Calculations on YRh2GaGe (space group P4/nmm) (at the lattice parameters of YRh2GaSi) with DFT-PBEsol yield a mean density of states in a window of roughly ±0.2 eV centred on E_F of 0.615 states/eV per atom, a Voigt–Reuss–Hill shear modulus of 39.92 GPa, a VRH Young's modulus of 111.3 GPa, an elastic constant C11 of 208.6 GPa, an elastic constant C12 of 154.3 GPa and an elastic constant C13 of 159.2 GPa.
With r2SCAN+rVV10, we obtain for Ca2Ir4ZnSi3 (space group P-4m2) (on the lattice of Ca2Ir4ZnGe3) a mean density of states in a window of roughly ±0.2 eV centred on E_F of 0.321 states/eV per atom.
Calculations on Hf2Nb3Te4 (space group Cm) (+3.6% shear, axes [001] and [010]) with r2SCAN+D3(BJ)-ATM yield a mean density of states in a window of roughly ±0.2 eV centred on E_F of 0.393 states/eV per atom.
With SG4, we obtain for Hf2FeIn (space group P4/mmm) a mean density of states in a window of roughly ±0.2 eV centred on E_F of 0.949 states/eV per atom, a Voigt–Reuss–Hill shear modulus of 32.15 GPa, a VRH Young's modulus of 88.99 GPa, an elastic constant C11 of 230.8 GPa, an elastic constant C12 of 70.03 GPa and an elastic constant C13 of 97.05 GPa.
Calculations on HfTi3Bi2P2 (space group P3m1) with DFT-HSE06 yield a mean density of states in a window of roughly ±0.2 eV centred on E_F of 0.264 states/eV per atom.
Calculations on TiAg2Al (space group P4/mmm) with r2SCAN+SOC yield a mean density of states in a window of roughly ±0.2 eV centred on E_F of 0.519 states/eV per atom, a largest single-site spin moment (m_max) of 0.903 μ_B and a largest absolute orbital contribution to an atom's magnetic moment of 0.011 μ_B.
Calculations on MnPt3Ni4 (space group P4/mmm) ((001) plane strained biaxially by -1%) with DFT (LDA) (remark: not the ground state) yield a mean density of states in a window of roughly ±0.2 eV centred on E_F of 1.509 states/eV per atom, a spin polarization near the Fermi level of -15.01 % and a largest single-site spin moment (m_max) of 0.840 μ_B.
Calculations on PtSi4 (space group Ccce) (at 2.5 GPa) with DFT (LDA) yield a mean density of states in a window of roughly ±0.2 eV centred on E_F of 0.106 states/eV per atom.
With DFT-r2SCAN, we obtain for C40 VSi2 (space group P6222) (-1% uniaxial strain along [0001]) a mean density of states in a window of roughly ±0.2 eV centred on E_F of 0.525 states/eV per atom, an energy relative to the unstrained structure of 1.785 meV atom⁻¹ and a uniaxial normal stress (compression negative) of -4.755 GPa.
With DFT-PBEsol, we obtain for Ta2Ir5Rh (space group Amm2) a mean density of states in a window of roughly ±0.2 eV centred on E_F of 0.396 states/eV per atom.
Calculations on Sr2ZrPt3Sb4 (space group P-4m2) ((001) plane strained biaxially by -1.2%) with DFT-HSE06 yield a mean density of states in a window of roughly ±0.2 eV centred on E_F of 0.380 states/eV per atom.
Calculations on RhNi3Pd2 (space group P4/mmm) (at the lattice parameters of RhPt3Pd2) with DFT-PBEsol yield a mean density of states in a window of roughly ±0.2 eV centred on E_F of 1.678 states/eV per atom, a spin polarization near the Fermi level of -63.73 % and a largest single-site spin moment (m_max) of 0.911 μ_B.
Calculations on Co3Pd4Ni (space group Pmm2) (uniaxial [010] strain of -0.5%) with DFT-HSE06 yield a mean density of states in a window of roughly ±0.2 eV centred on E_F of 0.389 states/eV per atom, a spin polarization near the Fermi level of -48.94 % and a largest single-site spin moment (m_max) of 2.438 μ_B.
With r2SCAN+rVV10, we obtain for BiGaAs2 (space group R3m) a mean density of states in a window of roughly ±0.2 eV centred on E_F of 0.165 states/eV per atom and an average band velocity magnitude at E_F of 4.447 10⁵ m/s.
Calculations on Ti7Te (space group Fm-3m) with DFT-r2SCAN yield a mean density of states in a window of roughly ±0.2 eV centred on E_F of 1.307 states/eV per atom, a Voigt–Reuss–Hill shear modulus of 40.34 GPa, a VRH Young's modulus of 108.6 GPa, an elastic constant C11 of 132.3 GPa, an elastic constant C12 of 109.7 GPa and an elastic constant C44 of 87.45 GPa.
With DFT-r2SCAN, we obtain for Fe2Co4Si3Ge (space group Pmm2) (uniaxial [001] strain of -1%) a mean density of states in a window of roughly ±0.2 eV centred on E_F of 0.591 states/eV per atom, a spin polarization near the Fermi level of -25.04 % and a largest single-site spin moment (m_max) of 2.559 μ_B.
Calculations on Cd6Cu (space group R-3) with DFT-HSE06 yield a mean density of states in a window of roughly ±0.2 eV centred on E_F of 0.254 states/eV per atom.
With DFT-HSE06, we obtain for Ru3Ni3Ge2Si2 (space group Cm) ((010) plane strained biaxially by +1%) a mean density of states in a window of roughly ±0.2 eV centred on E_F of 0.329 states/eV per atom, an energy relative to the unstrained structure of 1.742 meV atom⁻¹ and a ⟨σ_∥⟩ (tension positive) of 2.137 GPa.
With DFT-r2SCAN, we obtain for AuAl8 (space group I4/mmm) ((100) plane strained biaxially by +1.5%) a mean density of states in a window of roughly ±0.2 eV centred on E_F of 0.312 states/eV per atom, an energy relative to the unstrained structure of 4.347 meV atom⁻¹ and a ⟨σ_∥⟩ (tension positive) of 2.776 GPa.
With SCAN, we obtain for PbHgSe2 (space group Amm2) a mean density of states in a window of roughly ±0.2 eV centred on E_F of 0.319 states/eV per atom and an average band velocity magnitude at E_F of 4.115 10⁵ m/s.
Calculations on HfCoCu4 (space group F-43m) with DFT-PBEsol yield a mean density of states in a window of roughly ±0.2 eV centred on E_F of 0.860 states/eV per atom, a spin polarization near the Fermi level of -31.33 % and a largest single-site spin moment (m_max) of 0.696 μ_B.
With r2SCAN+SOC, we obtain for Hg2PoTe (space group P4/mmm) a mean density of states in a window of roughly ±0.2 eV centred on E_F of 0.561 states/eV per atom and an average band velocity magnitude at E_F of 6.851 10⁵ m/s.
Calculations on IrSi (space group P21/c) (+2.4% biaxial strain in the (001) plane) with WC yield a mean density of states in a window of roughly ±0.2 eV centred on E_F of 0.095 states/eV per atom.
With DFT-r2SCAN, we obtain for Zr2Sc4FeAs2 (space group Amm2) a mean density of states in a window of roughly ±0.2 eV centred on E_F of 1.208 states/eV per atom.
Calculations on CuS (space group F-43m) with TM yield a mean density of states in a window of roughly ±0.2 eV centred on E_F of 0.816 states/eV per atom and an average band velocity magnitude at E_F of 4.947 10⁵ m/s.
With DFT-PBEsol, we obtain for FeCoNi5 (space group Imm2) (at the lattice parameters of FeNi5Pt) a mean density of states in a window of roughly ±0.2 eV centred on E_F of 1.348 states/eV per atom, a spin polarization near the Fermi level of -74.70 % and a largest single-site spin moment (m_max) of 2.688 μ_B.
With DFT-PBEsol, we obtain for Co4Pt5Cu (space group P4/mmm) ((001) plane strained biaxially by +1%) a mean density of states in a window of roughly ±0.2 eV centred on E_F of 1.059 states/eV per atom, a spin polarization near the Fermi level of -60.17 %, a largest single-site spin moment (m_max) of 1.898 μ_B, an orbital moment of the most magnetic element of 0.082 μ_B, an energy relative to the unstrained structure of 2.719 meV atom⁻¹ and a ⟨σ_∥⟩ (tension positive) of 3.196 GPa.
With DFT-HSE06, we obtain for CaLaPt2Si4 (space group Amm2) a mean density of states in a window of roughly ±0.2 eV centred on E_F of 0.314 states/eV per atom.
Calculations on Cr2N (space group I41/amd) with DFT-PBEsol yield a mean density of states in a window of roughly ±0.2 eV centred on E_F of 0.959 states/eV per atom and a relative energy vs. the P-31m polymorph of 79.45 meV atom⁻¹.
With DFT-PBEsol, we obtain for Fe3GeO4 (space group I-42m) (at 3 GPa) (remark: not the ground state) a mean density of states in a window of roughly ±0.2 eV centred on E_F of 0.689 states/eV per atom, a spin polarization near the Fermi level of -98.50 % and a largest single-site spin moment (m_max) of 3.374 μ_B.
Experimentally, unstrained Mn0.50Zn0.50 (alloy, β1, CsCl type, Pm-3m) has an ordered moment of 3.4 μB (for Mn, canted, total Mn moment, neutron diffraction). Calculations on MnZn (space group P4/mmm) (at the lattice parameters of MnAl) with r2SCAN+SOC yield a mean density of states in a window of roughly ±0.2 eV centred on E_F of 0.634 states/eV per atom, a largest single-site spin moment (m_max) of 3.614 μ_B and a largest absolute orbital contribution to an atom's magnetic moment of 0.001 μ_B.
With SG4, we obtain for Hf4N3 (space group C2/m) (-1% biaxial strain in the (001) plane) a mean density of states in a window of roughly ±0.2 eV centred on E_F of 0.325 states/eV per atom, an energy relative to the unstrained structure of 3.675 meV atom⁻¹ and a ⟨σ_∥⟩ (tension positive) of -4.593 GPa.